Computed values

post-perovskite MgGeO3 (space group Cmcm), In substituting for Ge, 16.7% In by WC → net spin magnetisation per cell 1 Bohr magnetons, largest on-site spin moment 0.159 Bohr magnetons
YCrO4F (space group C2/m), neutral O vacancy (site 1 of 3), 28-atom cell by LDA → net spin magnetisation per cell 2 Bohr magnetons, largest on-site spin moment 1.979 Bohr magnetons
InGaAl2O6 (space group R3m), Zn substituting for In, 1 in 4 by r2SCAN+rVV10 → net spin magnetisation per cell 1 Bohr magnetons, largest on-site spin moment 0.127 Bohr magnetons
SrAuO2 (space group C2/m), N substituting for O (4-fold site), 1 in 12 by AM05 → net spin magnetisation per cell 1 Bohr magnetons, largest on-site spin moment 0.438 Bohr magnetons
AgC2N3 (space group Pnma), As substituting for C (site 2 of 2), 1 in 16 by PBEsol → net spin magnetisation per cell 1.001 Bohr magnetons, largest on-site spin moment 0.341 Bohr magnetons
orthorhombic CaZrO3 (space group Pnma, #62), Cd_Zr defect, site fraction 1/8 by PBEsol (remark: doubtful: the moment doesn't fit the electron count, so bands are partly filled on this k-mesh) → net spin magnetisation per cell 0.888 Bohr magnetons, largest on-site spin moment 0.198 Bohr magnetons
NiTa2O6 (space group P42/mnm), Ga substituting for Ni, 1 in 4 by AM05+U → net spin magnetisation per cell 5.068 Bohr magnetons, largest on-site spin moment 1.671 Bohr magnetons
HfTiF6 (space group Fm-3m), S substituting for F, 1 in 24 by HISS → net spin magnetisation per cell 7 Bohr magnetons, largest on-site spin moment 1.523 Bohr magnetons
CuAl2O4 (space group Fd-3m) by HSE06 → net spin magnetisation per cell 8 Bohr magnetons, largest on-site spin moment 0.825 Bohr magnetons
M-type LuTaO4, Te_Ta defect, site fraction 1/4 by LDA → net spin magnetisation per cell 0.981 Bohr magnetons, largest on-site spin moment 0.193 Bohr magnetons
cotunnite HfO2 (space group Pnma), Na substituting for Hf, 1 in 8 by mBEEF → net spin magnetisation per cell 3 Bohr magnetons, largest on-site spin moment 0.636 Bohr magnetons
Al5 In2 Sb7 (space group Imm2, #44), neutral V_Sb defect (site 1 of 4), simulation box of 28 atoms by PBEsol (remark: doubtful) → net spin magnetisation per cell 0.271 Bohr magnetons, largest on-site spin moment 0.033 Bohr magnetons
Ni2SiO4 spinel, Mg_Ni defect, site fraction 1/8 by PBEsol → net spin magnetisation per cell 14 Bohr magnetons, largest on-site spin moment 1.577 Bohr magnetons
Ag2 Fe1 Ir3 Rh10 (space group Pmm2, #25), near configuration by PBEsol (remark: doubtful) → net spin magnetisation per cell 3.679 Bohr magnetons
In4 S1 Se3 (space group P-6m2, #187), As_Se defect (site 2 of 3), site fraction 1/18 by r2SCAN+D3(BJ) (remark: doubtful) → net spin magnetisation per cell 0.125 Bohr magnetons, largest on-site spin moment 0.041 Bohr magnetons
scheelite-type LuVO4, Sr_V defect, site fraction 1/8 by PBEsol → net spin magnetisation per cell 3 Bohr magnetons, largest on-site spin moment 0.424 Bohr magnetons